DFT results

Task: estimate the HSE06 result for cubic CaAg (Pm-3m).
Answer: calculated energy band gap 0.0 eV

Q: What does TASK give for MgCdZn2Te4 (I-4m2)?
A: The calculated energy band gap is 0.0 eV.

Q: What does HSE06 give for monoclinic BaCdTiSe4 (P21/m) (+1% biaxial strain parallel to (100))?
A: The calculated energy band gap is 2.3 eV.

Task: estimate the HSE06 result for cubic calcium fluoride (-1.5% biaxial strain parallel to (110)).
Answer: calculated energy band gap 9.4 eV
When unstrained CaF2 (Fm-3m) is measured, the band gap is 12.1 eV.